Computed values

Nb2WMoS8 (niobium tungsten molybdenum sulfide) [Pmm2], Fe_Mo center, 1 in 4 | r2SCAN+rVV10 (remark: doubtful) | density of states within about 0.4 eV of the Fermi level: 0.325 states/eV per atom
H2MnO2 [C2/m], V_O^0 center, 30-atom cell | rev-vdW-DF2 | mean outward shift of the defect site's first shell of neighbours: -1.085 Å | largest shift of a host atom: 1.085 Å